Computed values

CsCePdS₃ [P2₁/m] | r²SCAN+rVV10 | ħω_p (intraband, unscreened) 1.38 eV | smallest principal value of unscreened ħω_p 0.10 eV | ħω of the lowest plasmon 15.40 eV | threshold photon energy ħω_ib for interband absorption 0.35 eV | solar absorptance at zero transmittance 76 % | luminous transmittance of a 10 nm thick film 63 %
Sc₆Al₂CO [Fm3̄m] | DFT (r2SCAN) | ħω_p (intraband, unscreened) 3.02 eV | ħω of the lowest plasmon 0.64 eV | threshold photon energy ħω_ib for interband absorption 0.85 eV | optical transparency window width ΔE above the plasmon 0.21 eV | solar absorptance at zero transmittance 52 % | luminous transmittance of a 10 nm thick film 18 %
Mg₂Ag₉Sn [P4/mmm] | DFT (r2SCAN) | ħω_p (intraband, unscreened) 6.49 eV | smallest principal value of unscreened ħω_p 4.97 eV | ħω of the lowest plasmon 7.88 eV | plasmonic figure of merit −ε′/ε″ at 633 nm 2.2 | solar absorptance at zero transmittance 18 % | luminous transmittance of a 10 nm thick film 41 %
Y3Pt7Ag2 [R-3m] | DFT (r2SCAN) | ħω_p (intraband, unscreened) 2.94 eV | smallest principal value of unscreened ħω_p 2.77 eV | plasmonic figure of merit −ε′/ε″ at 633 nm 0.06 | solar absorptance at zero transmittance 38 % | luminous transmittance of a 10 nm thick film 18 % | hyperbolic bandwidth 0.00 eV